Compound	Symmetry	Case	Theory	Remark	CBM effective mass [m0]
AgAlO2	P63/mmc	+1% biaxial strain in the (0001) plane	PBE+D3(BJ)	-	0.46
K$_{5}$AgS$_{3}$	P$\bar{6}$2m	-	PBEsol	-	0.31
Re$_{3}$S$_{4}$Cl	P$\bar{1}$	-3% biaxial strain in the (001) plane	PBE+D3(BJ)	-	2.40
yttrium sesquioxide	R$\bar{3}$c	-	PBE	-	0.50
Li2ZrTeO6	R3	-1.6% biaxial strain in the (0001) plane	r²SCAN+D3(BJ)-ATM+SOC	-	0.80
scandium orthoaluminate	C2/m	on the lattice of GaAlO3	PBE	-	1.25
WMoS$_{6}$	P2$_{1}$	-	PBEsol	-	0.74
YScAlN$_{3}$	P3m1	-	r2SCAN	-	0.31
HfZr$_{4}$O$_{10}$	I4/mmm	-2.25% biaxial strain in the (001) plane, other dimensions held	SCAN	-	0.75
Al$_{5}$P$_{4}$As	I$\bar{4}$	-	r2SCAN	doubtful	0.32
Mg3HgSTe3	Pmm2	-1% uniaxial strain along [100]	PBE	-	0.16
Mg$_{3}$Zn$_{2}$O$_{5}$	R$\bar{3}$m	-	LDA	-	0.29
Li8Se3O	Pm-3m	-	RPBE	-	0.42
Th$_{2}$N$_{2}$S	I4/mmm	-	r2SCAN	-	0.87
Sn$_{2}$HfTiO$_{6}$	Amm2	-	r2SCAN	doubtful	1.12
Zn$_{2}$SeTe	P3m1	-3.6% uniaxial strain along [0001], other dimensions held	r2SCAN	-	0.15
Sc2InN3	Immm	-2.4% uniaxial strain along [100]	AM05	-	0.40
potassium lutetium sulfide	R$\bar{3}$m	at 1 GPa	PBEsol	-	0.46
InAuS3	Cc	-	AM05	-	0.73
Zr3Se2S4	P-1	-0.5% biaxial strain in the (001) plane	TASK	doubtful	0.62
Ba$_{3}$Zr$_{2}$O$_{7}$	I4/mmm	-	PBE	-	0.51
GeTiO3	Pm-3m	-	r²SCAN+rVV10	-	0.29
titanium orthosilicate	Cmmm	-	PBE+U	-	0.90
wolframite-type scandium orthotantalate	-	-	PBE	doubtful	1.69